DFT results

Within DFT-r2SCAN, a perovskite SrBiO3(101) slab is found to have a surface formation energy of 0.70 J m⁻². Sc3Co2Ge3 (Cmcm) was studied in PBEsol+DMFT at 600 K with a fixed double counting, paramagnetic, where its energy gap from paramagnetic DMFT equals 0.0 eV, its correlation-induced mass enhancement calculated with DMFT equals 1.30, its Sommerfeld coefficient γ per formula unit from DMFT equals 15.3 mJ/(mol K²), its largest instantaneous local magnetic moment along one axis from DMFT equals 1.42 μ_B and its largest long-lived local moment of the paramagnet along a single axis from dynamical mean-field theory equals 0.20 μ_B. Within DFT-r2SCAN, LiCaCoF6 (P-31c) is found to have a bulk elastic modulus of 75 GPa. Within DFT-r2SCAN, Co2Al3 (P-3m1) is found to have a volume of 13.4 Å³/atom. pyrite-type PbO2 (Pa-3) was studied in r2SCAN+rVV10, where its formation energy from the elements equals -1.01 eV per atom. As measured, PbO2 (tetragonal, P42/mnm) has a formation enthalpy of -277 kJ/mol, or -0.957 eV/atom. Within DFT-r2SCAN, a Cu2BeSnSe4(102) slab (I-4) (remark: may be polar) is found to have a surface formation energy of 0.49 J m⁻². Within DFT-r2SCAN, Sc3Ir4In (R-3m) is found to have a magnetic moment of 0.00 μ_B/atom. Within r2SCAN+U, Fe4(PO4)3 (Cc) is found to have a rigidity modulus of 45 GPa and a modulus of elasticity in tension of 121 GPa. BeAlH5 (P21) was studied in DFT-r2SCAN, where its bulk elastic modulus equals 32 GPa. Ta3Pd7Au2 (I4/mmm) was studied in DFT-r2SCAN, where its volume equals 15.6 Å³/atom. Within DFT-HSE06, RbHTeO3 (P-1) is found to have a calculated band gap E_g of 4.56 eV. Within DFT-r2SCAN, V2FeB2 (P4/mbm) is found to have a mass density of 6.36 g/cc, a ΔE vs. competing phases of 49 meV/atom, a cohesive energy of 5.94 eV per atom and a DOS(E_F) of 0.40 per eV per atom.